At the PBE level, Ga₂AlAsSb₂ (space group Imm2, #44) (remark: doubtful: it includes the strain energy of another functional's geometry) shows a formation energy per atom of -0.2 eV/atom.

According to r²SCAN, Ti₂N₂O (space group Cc, #9) (remark: doubtful) has a me* of 1.52 m₀.

According to r2SCAN+D3(BJ), SrB₄S₇ (space group Pmn2₁, #31) (remark: doubtful: it includes the strain energy of another functional's geometry) has a formation energy per atom of -0.9 eV/atom.

At the PBEsol level, the (11-20) surface of MgCdSe2 (space group R-3m) (5.9 Å film) shows an electron work function of 4.6 eV.